HSE06 gives a neutral Mg vacancy in Mg2ZnGa9 (P4/mmm) (24-atom cell) a density of states within about 0.4 eV of the Fermi level of 0.315 states/eV per atom.

PBEsol gives Ag2NiAu (Cmmm) a bulk modulus of 153 GPa.

optB88-vdW predicts that a Ca substitutional on In in InSiTe3 (P-31m) (1 in 6) (remark: doubtful: it includes the strain energy of another functional's geometry) has a substitution energy of -2.2 eV.

B1WC predicts that I substituting for Cl (site 2 of 2) in InClBr2 (P1) (1 in 8) has a calculated widest gap near the Fermi level of 3.494 eV and a calculated gap between filled and empty levels of 3.494 eV.